DFT results

compound & system & theory & remark & result \\
\hline
amorphous In-Ga mixed oxide with a molar In-to-Ga ratio of 2:1 & O atom (bonded to 3 In and 1 Ga; 3.61 Å from the defect) at an O vacancy (charge +2; the missing O was bonded to 2 In and 1 Ga; nearest metals Ga at 1.8 Å, In at 2.5 Å, In at 2.6 Å, In at 2.9 Å and In at 3.4 Å) & r2SCAN & not checked against measurements; a learned potential made the glass; includes a lasting rearrangement of the glass; without the cell's charged background, about 0.2 eV higher per unit of positive charge; with the core hole its sign may differ & ΔE$_{B}$(O 1s, initial state) with respect to the pristine-film O average 0.54 eV; ΔE$_{B}$(O 1s, initial state) with respect to the same site in the defect-free cell 0.15 eV \\
(2,4-dimethylpentadienyl)(ethylcyclopentadienyl)ruthenium adsorbed on Ru(0001), with a quarter layer of O in hcp hollows (2×2) & undissociated, 0.99 molecules/nm² & r2SCAN+rVV10 & - & total Bader charge summed over the adsorbate atoms, net of nuclear charge 0.24 e; adsorption-induced work function change -1.93 eV \\
amorphous In-Ga oxide (In:Ga = 1:2) & O atom (bonded to 1 In and 2 Ga; 3.87 Å from the defect) at an O vacancy (charge +2; the missing O was bonded to 4 Ga; nearest metals Ga at 2.1 Å, Ga at 2.1 Å, Ga at 2.1 Å, Ga at 2.2 Å and Ga at 3.3 Å) & LAK on r2SCAN geometries & such values missed their lab check; a learned potential made the glass & C_Q(¹⁷O) 5.00 MHz \\
ZrO$_{2}$, tetragonal, S.G. P42/nmc, cation sites 12.5% Sc and 12.5% Nb & zero external stress, random alloy modelled by one Zr$_{24}$Sc$_{4}$Nb$_{4}$O$_{64}$ SQS & r2SCAN+rVV10 & - & effective coordination number of scandium 6.6; mean bond length at Sc sites 2.167 Å; effective coordination number of zirconium 6.7; mean bond length at Zr sites 2.151 Å; effective coordination number of niobium 4.6; mean bond length at Nb sites 1.941 Å \\
aqueous F⁻ association ([Sn(H$_{2}$O)$_{5}$]²⁺ + F⁻ = [SnF(H$_{2}$O)$_{3}$]⁺ + 2 H$_{2}$O) & - & r2SCAN-D4/SMD//B3LYP-D4 with 12 explicit outer waters & the same calculation in ωB97M-V/SMD missed its lab check; the method's mean absolute error on like measurements is 1.9 log units & common logarithm of the equilibrium binding constant at 25 °C 3.9 \\
CH$_{3}$OH* + O* → CH$_{3}$O* + OH* step on the (110) surface of W & - & RPBE//rev-vdW-DF2 & a lower minimum lies just before the saddle & E$_{a}$ relative to separately adsorbed reactants 0.52 eV \\
gas-phase dissociative ionization e⁻ + TiCpF → TiF + Cp⁺ + 2 e⁻ & - & B2GP-PLYP-D3(BJ)//ωB97X-D3(BJ) & not checked against measurements & 0 K thermochemical threshold energy 12.72 eV \\
amorphous SiO$_{2}$ surface with an OH density of 4.1 nm⁻² & reaction O-H* + O-ZnMe* → (O)2Zn* + CH4 (later ligand exchange; following O-H* + ZnMe2 → O-ZnMe* + CH4; the grafted Zn is bonded to one O of the surface), surface cell area 1.45 nm² & r2SCAN+rVV10 & may be largely strain; one patch of a glass that a learned potential made & new Zn-O bond length in the product 1.79 Å \\
amorphous Si$_{40}$C$_{44}$H$_{60}$ (SiC:H, [H] = 42 at.%) & reaction Si-CH3 + HCl → Si-Cl + CH4 of one molecule with one Si-CH3 bond, at one 1.89 Å bond picked for a low product, with the attacked Si bonded to 4 C, and the leaving C to 3 H and 1 Si at angles of 104°, 109° and 122° to the bond, in the product & r2SCAN+rVV10 & the glass is a bond-switching model & Bader charge on the attacked Si atom 2.80 e; Bader charge of the chlorine from the molecule -0.78 e \\
SiH2(NEt2)2 adsorbed on Mo(110), with half a layer of O in threefold hollows (2×1) & coverage 0.55 per nm², reacted: split into SiC8H21N2 (on O) and H (on Mo), 1 Si-H bond opened & r2SCAN+rVV10 & not checked against measurements; other products may be lower & ΔE$_{ads}$, reactive, from the gas phase (exothermic < 0) -2.46 eV \\
AlH$_{2}$(N(CH$_{3}$)$_{2}$) adsorbed on Al/Rh-terminated RhAl(110) & - & RPBE//rev-vdW-DF2 & the same calculation in rev-vdW-DF2 missed its lab check on binding energies & harmonic-oscillator adsorption free energy at 10 Pa, 200 °C -1.33 eV; harmonic-oscillator adsorption free energy at 10 Pa, 300 °C -1.09 eV; harmonic-oscillator adsorption free energy at 10 Pa, 400 °C -0.86 eV \\
N dangling bond with three Ga back bonds close to the interface of Al$_{2}$O$_{3}$ on (0001) GaN & 1.1 Å into the GaN from interface 2, the N face, (000-1), of GaN against Al2O3, total charge 0, reaction: N• + H2 → N-H + H & HSE06 & one path at one site in one model; the released atom ends up bonded, not free; a doubtful saddle; no saddle lies above both ends; not checked against measurements & saddle-point energy relative to the neutral dangling bond and H$_{2}$ at infinite separation 0.68 eV \\
one Li atom on suspended single-layer 1H-MoSe$_{2}$ with a vacancy cluster of one Mo plus its six nearest-neighbour Se atoms & transition state for permeation through the layer & r2SCAN+rVV10 & the top is a crossing of two electronic states & perpendicular distance from the mid-plane of the sheet 1.08 Å; net atomic charge of Li from Bader analysis 0.90 e; Hirshfeld spin moment of Li 0.04 μB; M$_{tot}$ 5 μB; distance of closest approach between Li and Mo atoms 3.29 Å; E$_{def}$ of the sheet 0.14 eV \\
dissociative electron attachment to gas-phase RhBr(CO) yielding Rh(CO)⁻ + Br & - & B2GP-PLYP-D3(BJ)//ωB97X-D3(BJ) & not checked against measurements & 0 K thermochemical threshold energy 1.07 eV \\
5-atom Sb cluster on the TiN(111) surface terminated with a monolayer of NH substituting for the next N layer & lowest-energy isomer identified, without surface reaction & RPBE & the same calculation in r2SCAN+rVV10 missed its lab check; an idealized termination & binding energy per atom relative to isolated adatoms (positive = bound) 1.86 eV; energy cost of splitting off one atom as an isolated adatom 1.33 eV; energy released per atom on forming the adsorbed cluster from free gas-phase atoms (positive if exothermic) 2.00 eV; E_3 + E_2 − E$_{N}$ (adsorbed clusters, N the total number of atoms) 1.83 eV \\
silicon at the Σ3 (111)[1$\bar{1}$0] symmetric tilt grain boundary in fcc iridium & Γ = 1/0.77 atoms/nm² & PBEsol & only its sign in r2SCAN was checked against measurements & ΔW$_{sep}$ per solute atom (Rice-Wang), solute at the most stable site of either fracture surface, negative for embrittlement -0.70 eV \\
reaction Al(CH3CH(CH2)CH3)(MeCp)* → Al(MeCp)* + CH3CH(CH2)CH3* on Al/Sc-terminated Al3Sc(111) & - & RPBE//rev-vdW-DF2 & - & activation energy from the adsorbed reactant 0.68 eV \\
In2O3 (Ia-3) with Ti on 6.25% of the In sites (1.9×10²¹ cm⁻³) & periodic array of neutral dopants, site beside 6 O, at the undoped r2SCAN lattice, site symmetry 2, no spin-orbit coupling & LAK on r2SCAN geometries & not checked against measurements; another form is close in energy, and other methods may prefer it & spectral weight of the unfolded band at the Fermi surface 65 %; Ti-projected weight of the band at E$_{F}$ 21 %; contribution of the replaced host atom to the band at the Fermi surface before doping 3.4 % \\
amorphous In-Ga-Zn oxide (In:Ga:Zn = 4:1:1) & In atom (bonded to 5 O; 3.92 Å from the defect) at an O vacancy holding two H (charge 0; as two H on metals; the missing O was bonded to 3 In and 1 Ga; nearest metals In at 2.2 Å, In at 2.2 Å, In at 2.2 Å, Ga at 2.3 Å and In at 3.1 Å) & r2SCAN & such values missed their lab check, which had only other elements; a learned potential made the glass & C_Q (e²qQ/h) of ¹¹⁵In -75 MHz; asymmetry parameter η of the electric field gradient tensor 0.36 \\
H-covered 4H-SiC(0001) & reaction NH3(g) + H* → NH2* + H2(g) (exchange with a surface group; the two bonds swap partners) at a surface Si atom, 0.98 nm² cell & ωB97M-V//r2SCAN+rVV10 with a CCSD(T) cluster correction & not checked against measurements & pre-reaction adsorption energy, negative when bound -0.11 eV; ΔE$_{rxn}$ from the separated reactants to the separated products -0.52 eV; reaction energy ΔE, separated reactants → adsorbed products (before desorption) -0.58 eV; product desorption energy 0.05 eV \\
CH$_{2}$CHCH$_{2}$(ads) → CH$_{2}$CHCH(ads) + H(ads) on Si-terminated NiSi$_{2}$(111) & - & RPBE//rev-vdW-DF2 & - & activation energy from the adsorbed reactant 1.52 eV \\
fully H-covered Si(111) (one terminal H per top Si) & N atom (in N2, which has no bond to the surface; bonded to N; one of 2 alike) of reacted N2O (split into N2 (with no bond to the surface) and O (on Si)), surface coverage 0.87 nm⁻² & r2SCAN on r2SCAN+rVV10 geometries & other products may be lower; less sure, as electrons probably drifted into a level that the hole pulls down; a charge-transfer final state, so the main line may lie higher & atoms-in-molecules (AIM) charge on N with the core vacancy present and its charge counted -0.60 e; change in adsorbate Bader electron population from the ground state to the core-hole state (overestimates electron transfer) 0.61 \\
amorphous InGaZnO$_{4}$ & O atom (bonded to 1 In, 1 Ga and 1 Zn; 2.56 Å from the defect) at an O vacancy (charge +2; the missing O was bonded to 2 Ga and 1 Zn; nearest metals Ga at 2.3 Å, Zn at 2.4 Å, Ga at 2.4 Å, Ga at 3.1 Å and In at 3.5 Å) & r2SCAN & such values missed their lab check; a learned potential made the glass & C_Q(¹⁷O) 5.25 MHz; asymmetry parameter η of the electric field gradient tensor 0.31 \\
substitutional Ni atom in the top layer of Pd(100) & - & RPBE on rescaled rev-vdW-DF2 geometries & the same calculation in rev-vdW-DF2 missed its lab check on pure metals; magnetic, but relaxed without spin & energy change on replacing one Pd with Ni (solid Pd and ferromagnetic solid Ni reservoirs) 0.35 eV \\